DFT results

1. CsHgAsO₄ in No. 2: r2SCAN shifted to the HSE06 gap n(0) 1.76, electronic contribution to the dielectric constant 3.10, refractive index at a wavelength of 589 nm 1.79, zero-frequency electronic birefringence Δn(0) 0.119, Δn at 589 nm 0.130, Abbe's number 32
2. Cs₂BiSb₂ in No. 69: r2SCAN shifted to the HSE06 gap + spin-orbit coupling n(0) 3.31, electronic contribution to the dielectric constant 11.0, refractive index at a wavelength of 589 nm 3.16, zero-frequency electronic birefringence Δn(0) 1.545, Δn at 589 nm 1.049, energy at which direct absorption first reaches 1 per micrometre 0.48 eV
3. Ag2Hg7P8I6 in C2/m: r2SCAN+rVV10 shifted to the HSE06 gap n(0) 3.10, electronic contribution to the dielectric constant 9.60, refractive index at a wavelength of 589 nm 3.34, zero-frequency electronic birefringence Δn(0) 0.223, Δn at 589 nm 0.900, energy at which direct absorption first reaches 1 per micrometre 1.67 eV
4. K₄NdAc₃S₈ in No. 166: r2SCAN+rVV10 shifted to the HSE06 gap n(0) 2.10, electronic contribution to the dielectric constant 4.40, refractive index at a wavelength of 589 nm 2.19, zero-frequency electronic birefringence Δn(0) 0.101, Δn at 589 nm 0.123, Abbe's number 16
5. SrZnPH in P4/nmm: r2SCAN shifted to the HSE06 gap n(0) 2.69, electronic contribution to the dielectric constant 7.25, refractive index at a wavelength of 589 nm 2.93, zero-frequency electronic birefringence Δn(0) 0.095, Δn at 589 nm 0.115, energy at which direct absorption first reaches 1 per micrometre 2.89 eV
6. Mg2CdZn2Te5 in I-4m2: r2SCAN+rVV10 shifted to the HSE06 gap n(0) 2.53, electronic contribution to the dielectric constant 6.38, refractive index at a wavelength of 589 nm 2.77, zero-frequency electronic birefringence Δn(0) 0.005, Δn at 589 nm 0.022, energy at which direct absorption first reaches 1 per micrometre 2.38 eV
7. C₃₀H₄₀N₂O₂S₄ in No. 2: r2SCAN+rVV10 shifted to the HSE06 gap n(0) 2.08, electronic contribution to the dielectric constant 4.34, zero-frequency electronic birefringence Δn(0) 0.998, Δn at 589 nm 2.052, energy at which direct absorption first reaches 1 per micrometre 1.58 eV, calculated absorption onset relative to the band gap 0.01 eV
8. TlFeBr2F in P4/mmm: r2SCAN+U shifted to the HSE06 gap n(0) 2.15, electronic contribution to the dielectric constant 4.60, refractive index at a wavelength of 589 nm 2.24, zero-frequency electronic birefringence Δn(0) 0.095, Δn at 589 nm 0.104, energy at which direct absorption first reaches 1 per micrometre 3.31 eV
9. Fe₃VSe₄ in No. 81: r2SCAN shifted to the HSE06 gap n(0) 3.08, electronic contribution to the dielectric constant 9.47, refractive index at a wavelength of 589 nm 4.15, zero-frequency electronic birefringence Δn(0) 0.004, Δn at 589 nm 0.357, energy at which direct absorption first reaches 1 per micrometre 1.68 eV
10. Na₅CaH₇ in No. 63: r2SCAN shifted to the HSE06 gap n(0) 1.70, electronic contribution to the dielectric constant 2.87, refractive index at a wavelength of 589 nm 1.75, zero-frequency electronic birefringence Δn(0) 0.010, Δn at 589 nm 0.008, Abbe's number 20
11. C14H14OSe in P-1: r2SCAN+rVV10 shifted to the HSE06 gap n(0) 1.82, electronic contribution to the dielectric constant 3.32, refractive index at a wavelength of 589 nm 1.88, zero-frequency electronic birefringence Δn(0) 0.231, Δn at 589 nm 0.261, Abbe's number 21
12. YB₁₂H₁₂ in No. 15: r2SCAN shifted to the HSE06 gap n(0) 1.93, electronic contribution to the dielectric constant 3.72, refractive index at a wavelength of 589 nm 2.05, zero-frequency electronic birefringence Δn(0) 0.042, Δn at 589 nm 0.067, energy at which direct absorption first reaches 1 per micrometre 1.70 eV
13. Ba₅In₄Te₄Se₇ in No. 44: r2SCAN+rVV10 shifted to the HSE06 gap n(0) 2.54, electronic contribution to the dielectric constant 6.43, refractive index at a wavelength of 589 nm 2.88, zero-frequency electronic birefringence Δn(0) 0.118, Δn at 589 nm 0.293, energy at which direct absorption first reaches 1 per micrometre 2.03 eV
14. RbLi₆IrO₆ in No. 166: r2SCAN shifted to the HSE06 gap n(0) 2.07, electronic contribution to the dielectric constant 4.29, refractive index at a wavelength of 589 nm 2.30, zero-frequency electronic birefringence Δn(0) 0.153, Δn at 589 nm 1.147, energy at which direct absorption first reaches 1 per micrometre 1.80 eV
15. LiSn(PO4)(OH) in P-1: r2SCAN shifted to the HSE06 gap n(0) 1.75, electronic contribution to the dielectric constant 3.06, refractive index at a wavelength of 589 nm 1.79, zero-frequency electronic birefringence Δn(0) 0.039, Δn at 589 nm 0.054, Abbe's number 27
16. KPu(PO₄)₂ in No. 12: r2SCAN shifted to the HSE06 gap n(0) 1.87, electronic contribution to the dielectric constant 3.51, refractive index at a wavelength of 589 nm 2.07, zero-frequency electronic birefringence Δn(0) 0.070, Δn at 589 nm 0.209, energy at which direct absorption first reaches 1 per micrometre 2.25 eV
17. C20H24BrNO3 in P1: r2SCAN+rVV10 shifted to the HSE06 gap n(0) 1.73, electronic contribution to the dielectric constant 2.98, refractive index at a wavelength of 589 nm 1.77, zero-frequency electronic birefringence Δn(0) 0.321, Δn at 589 nm 0.379, Abbe's number 20
18. Cs2LiScBi2 in Ibam: r2SCAN+rVV10 shifted to the HSE06 gap n(0) 2.71, electronic contribution to the dielectric constant 7.34, refractive index at a wavelength of 589 nm 3.34, zero-frequency electronic birefringence Δn(0) 0.266, Δn at 589 nm 0.312, energy at which direct absorption first reaches 1 per micrometre 1.74 eV
19. AlRhCl₆ in No. 5: r2SCAN+rVV10 shifted to the HSE06 gap n(0) 2.01, electronic contribution to the dielectric constant 4.04, refractive index at a wavelength of 589 nm 2.08, zero-frequency electronic birefringence Δn(0) 0.103, Δn at 589 nm 0.126, Abbe's number 18
20. half-Heusler HoPtSb: r2SCAN shifted to the HSE06 gap (remark: 4f levels left out) n(0) 4.01, electronic contribution to the dielectric constant 16.1, refractive index at a wavelength of 589 nm 4.77, energy at which direct absorption first reaches 1 per micrometre 0.79 eV, calculated absorption onset relative to the band gap 0.06 eV, energy at which direct absorption first reaches 10 per micrometre 1.56 eV
21. BaCoPuO₅ in No. 15: r2SCAN+U shifted to the HSE06 gap n(0) 2.23, electronic contribution to the dielectric constant 4.97, refractive index at a wavelength of 589 nm 2.56, zero-frequency electronic birefringence Δn(0) 0.056, Δn at 589 nm 0.354, energy at which direct absorption first reaches 1 per micrometre 2.19 eV
22. Cs₂Li₂ThTe₄ in No. 12: r2SCAN+rVV10 shifted to the HSE06 gap n(0) 2.38, electronic contribution to the dielectric constant 5.69, refractive index at a wavelength of 589 nm 2.66, zero-frequency electronic birefringence Δn(0) 0.107, Δn at 589 nm 0.192, energy at which direct absorption first reaches 1 per micrometre 2.36 eV
23. Bi₂Ge₂Te₅ in No. 160: r2SCAN+rVV10 shifted to the HSE06 gap n(0) 5.61, electronic contribution to the dielectric constant 31.5, refractive index at a wavelength of 589 nm 6.20, zero-frequency electronic birefringence Δn(0) 0.281, Δn at 589 nm 0.272, energy at which direct absorption first reaches 1 per micrometre 0.55 eV
24. CaZnF4 in Cmc21: r2SCAN shifted to the HSE06 gap n(0) 1.47, electronic contribution to the dielectric constant 2.16, refractive index at a wavelength of 589 nm 1.48, zero-frequency electronic birefringence Δn(0) 0.014, Δn at 589 nm 0.015, Abbe's number 94 [observed: CaZnF4 (I41/a): refractive index 1.455 (at 589 nm, along c)]